Calculated properties

Zr3ZnO (Cmcm) was studied in DFT-PBEsol, where its K_0 equals 145 GPa.

Pt2PTe3 (P-3m1) was studied in MACE-MPA-0 (machine-learned potential), where its K_0 equals 24 GPa.

Within MACE-MPA-0 (machine-learned potential), Cu₄Rh₂Ti₅Al (I4mm) is found to have a K_0 of 140 GPa.

RhPt₄Al₅ (P4/m) was studied in MACE-MPA-0 (machine-learned potential) (remark: doubtful: it relaxed to a cell whose proportions differ from the given one's by over 8%), where its K_0 equals 208 GPa.

Within DFT-PBEsol, TiTa₂NbC₄ (P4/mmm) is found to have a K_0 of 321 GPa.

Within EAM (force field), CuAuAg₃ (C2/c) is found to have a K_0 of 124 GPa.

Within MACE-MPA-0 (machine-learned potential), Cs₄TlCl₅ (I4) is found to have a K_0 of 12 GPa.

Within DFT-r2SCAN, Bi₃Sb₂Se (C2/m) is found to have a K_0 of 57 GPa.

CaAg₂GeSi (I4mm) was studied in DFT-PBEsol, where its K_0 equals 84 GPa.

Within DFT-PBEsol, Sc₃Zr₃FeBi₂ (P-62m) is found to have a K_0 of 87 GPa.

Within PET-MAD-S 1.6 (machine-learned potential), ScTiIr (P-62m) is found to have a K_0 of 117 GPa.

Within DFT-PBEsol, YAuCuIn (F-43m) is found to have a K_0 of 103 GPa.

Zr₂Ti₂MoC₄ (Cm) was studied in MACE-MPA-0 (machine-learned potential), where its K_0 equals 200 GPa.

Ca₂Y₄AlGaO₂ (I4/mmm) was studied in DFT (LDA), where its K_0 equals 87 GPa.

Within DFT-r2SCAN, Rb₂Li₂STe (P4mm) is found to have a K_0 of 23 GPa.

Sr2TaO4 (I4/mmm) was studied in DFT-PBEsol, where its K_0 equals 145 GPa.